Calculated properties

acetylacetonate ligand transfer to the Al/Ni-terminated NiAl(110) surface (AlH(acac)* → AlH* + acac*), acac: acetylacetonate by harmonic transition-state theory on RPBE//rev-vdW-DF2 → log10 of the rate constant of the forward reaction in s⁻¹ at 200 °C -4.9, log10 of the rate constant of the forward reaction in s⁻¹ at 300 °C -1.7, log10 of the rate constant of the forward reaction in s⁻¹ at 400 °C 0.5, common logarithm of the rate constant of the back reaction in s⁻¹ per site, at 300 °C and unit coverages 9.1
adsorbed Ag monomer on the clean (001) surface of beta-Mo$_2$N by transition-state theory on rev-vdW-DF2 (remark: the same calculation in r2SCAN+rVV10 missed its lab check on barriers) → rate constant k$_{hop}$(25 °C) per path, second easiest direction 0.0062 s⁻¹, rate constant k$_{hop}$(100 °C) per path, second easiest direction 6.4 s⁻¹, rate constant k$_{hop}$(250 °C) per path, second easiest direction 18000 s⁻¹, rate constant k$_{hop}$(400 °C) per path, second easiest direction 1.4e+06 s⁻¹
amorphous Al$_2$O$_3$ surface with OH at an areal density of 7.2 nm⁻², C atom (bonded to 3 H and N; C-N 1.46 Å) of intact adsorbed Mo(NMe2)4, adsorbate coverage of 0.90 per nm² by r²SCAN ΔSCF on r²SCAN+rVV10 geometries (remark: its lab check passed, but had no case like this; one small patch, and a learned potential made the glass; the surface is metastable, as it has a lower form; at best metastable, as a reacted form is lower) → BE(C 1s) relative to E$_{vac}$ of the surface prior to adsorption (single-line experimental calibration) 290.09 eV
diamond-cubic Ge (space group Fd-3m), vacancy of Ge next to a vacancy of Ge, at the measured lattice, charge -2, spin 1, about C2h symmetry, nucleus: Ge with 4 Ge at 2.45 to 2.51 Å, 4.0 Å from the atom with the most spin, mean of 4 alike by DD-PBE0 on HSE06 geometries (remark: the ground state is unsure; probably depends on the cell's size) → ∫(ρ↑ − ρ↓) dV over the atom's Voronoi cell 0.026 electrons
gaseous CuFCl, name: chlorofluorocopper by ωB97X-D3(BJ) → ZPE 0.082 eV
reduced-density amorphous InGaZnO$_4$ (ρ = 5.24 g cm⁻³), H atom (neighbours Ga at 1.61 Å (which has 3 O), Zn at 1.91 Å (2 O); nearest O at 2.81 and 2.85 Å) at an O vacancy holding two H (charge 0; as two H on metals; the missing O was bonded to 1 In, 1 Ga and 1 Zn; nearest metals Ga at 1.7 Å, Zn at 1.8 Å, In at 2.7 Å, Zn at 2.8 Å and In at 3.5 Å) by HSE06 on r²SCAN geometries (remark: such values missed their lab check, which had only other elements; a learned potential made the glass) → ²H quadrupolar coupling constant (C_Q) 0.065 MHz, quadrupolar asymmetry parameter η$_Q$ 0.34
(2×1) Si$_{0.5}$Ge$_{0.5}$(100) with one hydrogen atom chemisorbed on each atom of the surface dimers, etch step (*Ge)2SiH2 → the surface without it + SiH2(g) (SiH2 leaving; once the site has reacted with 1 H2), 1.22 nm² slab cell, reaction at the Si with starting bonds of 1.49 and 1.49 Å to H and 2.38 and 2.38 Å to Ge, of which the 2.38 Å one is cleaved by RPBE//r²SCAN+rVV10 (remark: r2SCAN+rVV10 missed its lab check on desorption; one random arrangement of the alloy) → reaction energy E$_{rxn}$ with the separated products as the final state 3.22 eV
Si$_3$N$_4$(0001) (β phase, NH$_2$: 6.0 nm⁻², NH: 6.0 nm⁻²), Hf atom (in C2H10HfN3; bonded to 3 N, and to 3 N of the surface) of the adsorbed product of the step N-Hf(NH2)(NMe2)2* + NH3 → N-Hf(NH2)2(NMe2)* + HNMe2 (earlier: Hf(NMe2)4 binds at N-H and loses NMe2 as HNMe2, then NH3 replaces the grafted group's NMe2 with NH2, releasing HNMe2), adsorbate coverage of 0.67 per nm² by HSE06 ΔSCF on r²SCAN+rVV10 geometries (remark: its lab check passed, but had no case like this; its calibration, in a metal, may not carry over; the product may have lower forms; less sure for a transition metal in a compound) → BE(Hf 4f7/2) relative to E$_{vac}$ of the surface prior to adsorption (single-line experimental calibration) 19.15 eV